Calculated properties

(0001)-oriented wurtzite Al0.67Sc0.33N between shorted (110)-oriented molybdenum electrodes, 8 cation planes thick, ordered alloy with zigzag chains of the rarer cation, bcc Mo strained to fit the film, abrupt single-domain model, with Nb in place of the metal of the electrode's first plane at its top interface, at the bottom electrode
functional: LDA on r2SCAN+rVV10 geometries
remark: the same calculation in r2SCAN+rVV10 missed its lab check; includes any change in the interface's bonding
change in the electron barrier on polarization switching (pointing away from the electrode minus toward it): -0.37 eV

monoclinic ZrO2 (P21/c), Cl on O's site next to a vacancy of O, charge +2, spin 1/2, on the O site with 3 Zr at a mean 2.09 Å and the O site with 3 Zr at a mean 2.09 Å, about C1 symmetry, nucleus: Zr with 6 O at 2.03 to 2.28 Å, 3.48 Å from the atom with the most spin
functional: DD-PBE0 on HSE06 geometries
remark: not checked against measurements
quadrupole coupling eQVzz/h of ⁹¹Zr: -56.3 MHz

low-density amorphous InGaZnO4 (4.75 g/cm³), Zn atom (bonded to 4 O; 3.16 Å from the defect) at an O vacancy with one H 4.1 Å away (charge +1; as H on metal; the missing O was bonded to 2 Ga and 1 Zn; the metals nearest to the vacant site are Zn at 2.0 Å, Ga at 2.5 Å, Ga at 3.3 Å, In at 3.6 Å and In at 3.7 Å)
functional: r2SCAN
remark: not checked against measurements; a learned potential made the glass; includes a lasting rearrangement of the glass; without the cell's charged background, about 0.2 eV higher per unit of positive charge; with the core hole its sign may differ
initial-state Zn 1s binding-energy shift (relative to its element's mean in the defect-free film): -0.32 eV
initial-state Zn 1s binding-energy shift (relative to the same atom without the defect): 0.30 eV

boron nitride (F-43m), Si_i center, 1×10²⁰ cm⁻³ of defects in the +2 charge state, neglecting phonon-carrier scattering
functional: PBEsol (partly with r2SCAN force constants) + T-matrix and Boltzmann transport
remark: the same calculation in r2SCAN missed its lab check on dopants that give free carriers; the defect's scattering is probably a little low; from a small supercell, whose images affect the defect strongly
lattice thermal conductivity at 300 K (with only the defect's force-constant change, as if it had no mass): 255 W/(m K)

O interstitial near the Al2O3/Al0.25Ga0.75N(0001) interface, 0.9 Å into the amorphous Al2O3 from interface 1, the Ga face, (0001), of Al0.25Ga0.75N against Al2O3, bonded to 3 Al at charge +1, bonded to 3 Al at charge -2, Fermi level at the VBM of Al0.25Ga0.75N, against O2 molecules
functional: HISS
remark: one site in one model; the defect moves or rebonds away from this site; not checked against measurements
formation energy (charge 0): 0.50 eV

amorphous GeS2, one H2O molecule
functional: transition-state theory on r2SCAN on r2SCAN+rVV10 geometries
remark: not checked against measurements; a learned potential made the glass; may hold only below about 10^3 Pa; uncertain by an order of magnitude or more; a real film may be far more permeable; in some cells a lower path may be missing, or what the saddle joins is unconfirmed, or the barrier is only a lower bound for its path, or one of the path's saddles is unconfirmed, so the barrier may be too low, or the top is approximate, as no saddle converged
log10 of the permeability in mol/(m s Pa) (dilute gas, 25 °C, median over 5 cells): -17.9

solid Pt(C12H27O4Si)(cod)(Me) (C12H27O4Si has SMILES CC(C)(C)O[Si]([O-])(OC(C)(C)C)OC(C)(C)C), molecular crystal in the P21/c structure, primitive cell of 4 formula units
functional: rev-vdW-DF2
density: 1.599 g/cm³
lattice constant along the unique axis: 8.529 Å

amorphous indium gallium oxide (1:5 In:Ga) with one O replaced by F, on a threefold-coordinated O site with Ga (1.83, 1.85 Å) and In (2.13 Å) neighbors in the pristine host
functional: r2SCAN
remark: a learned potential made the glass; not checked against measurements; one site in one model
Fermi level, counted upwards from the conduction band minimum, at which the ion takes two electrons and parts into a neutral O vacancy and a distant ion (charge +1): 0.54 eV

interstitial H in amorphous In-Ga-Zn oxide (In:Ga:Zn = 3:2:1), 174-atom sample no. 1, Fermi level at the conduction band minimum, against ½H2
functional: HSE06
remark: a learned potential made the glass; the activation energy is too high, to judge by measurements
lowest formation energy plus long-range migration barrier (charge +1): 0.12 eV

In-Ga-Zn oxide (amorphous, 1:4:1 metal atomic ratio), Zn atom (bonded to 4 O; 2.67 Å from the defect) at interstitial H (charge -1; as a hydroxyl; nearest metals Zn at 2.4 Å, Ga at 2.5 Å, In at 2.6 Å, Zn at 2.7 Å and Zn at 2.7 Å)
functional: HSE06 on r2SCAN geometries
remark: such values missed their lab check; a learned potential made the glass; it may ionize in a larger cell; metals trap two of the electrons, and in HSE06 such forms are almost never as stable as charge +1
quadrupole coupling C_Q of ⁶⁷Zn: 31.5 MHz

an extra Ir atom in amorphous ZnSnO3, charge -1, mean over cells' lowest sites
functional: r2SCAN
remark: this method missed its lab check; a learned potential made the glass; charge or spin leaves the guest in some cells
distance from Ir to its nearest atom: 2.03 Å

amorphous In-Zn-O with In:Zn = 5:1, O atom (bonded to 3 In; 2.66 Å from the defect) at interstitial H (charge +1; as a hydroxyl; nearest metals Zn at 2.5 Å, In at 2.6 Å, In at 2.6 Å, In at 3.0 Å and Zn at 3.2 Å)
functional: r2SCAN
remark: not checked against measurements; a learned potential made the glass; without the cell's charged background, about 0.2 eV higher per unit of positive charge; with the core hole its sign may differ
initial-state O 1s binding-energy shift (relative to its element's mean in the defect-free film): -0.04 eV
initial-state O 1s binding-energy shift (relative to the same atom without the defect): 0.15 eV